Q: What does DFT (LDA) give for rhombohedral ordered YSc0.5Al0.5N2 [R3m] (remark: doubtful: it includes the strain energy of another functional's geometry)?
A: The E_f is -1.9 eV/atom.

Q: What does DFT-r2SCAN give for monoclinic NaOH [P21/m] (+2% biaxial strain in the (001) plane) (remark: doubtful)?
A: The mh* (harmonic average over directions) is 1.516 m0.

Task: estimate the revPBE result for rhombohedral C2 Mo3 P1 [R32] (under biaxial strain of -1% in the (0001) plane).
Answer: computed band gap Eg 0.0 eV

Task: estimate the DFT-PBE result for monoclinic Mg1 O4 Sn1 Zn2 [C2/m] (under 12 GPa pressure).
Answer: mean atomic volume 11 Å3/atom